When the (11-2) Ta2FeS6 surface (space group Cm, monoclinic) (NM calculation) is calculated with r2SCAN+rVV10 (remark: may be polar), the γ_surf is 0.89 J m⁻².

When the (01-12) CaScTiP3O12 surface (space group R3c, rhombohedral) is calculated with r2SCAN+U, the γ_surf is 0.82 J m⁻².